Simulation summary

At the PBEsol on r2SCAN geometries level, the intrinsic stacking fault on (111) in SiC [F-43m] shows a fault energy per unit area of -1.9 mJ/m².